[isotropic Eliashberg theory in r2SCAN] Sc4BSe3 [Cmmm]: Tc (isotropic Migdal–Eliashberg) = 0.0 K
[isotropic Eliashberg theory in r2SCAN] YHf2N3 [P-3m1]: Tc (isotropic Migdal–Eliashberg) = 4.4 K
[isotropic Eliashberg theory in PBEsol] NdZnGa3 [I4mm]: Tc (isotropic Migdal–Eliashberg) = 0.0 K
[isotropic Eliashberg theory in r2SCAN] titanium vanadium carbide (TiVC2) [R-3m]: Tc (isotropic Migdal–Eliashberg) = 4.8 K